Calculated properties

Calculations on Zr4Nb4Sn3Ge [Amm2] with PET-OMat-S (machine-learned potential) (remark: doubtful: the cell and its end members may not have kept one structure) yield a ZrNbSn–ZrNbGe mixing energy (I4/mmm endmembers as reference) of 18.97 meV atom⁻¹.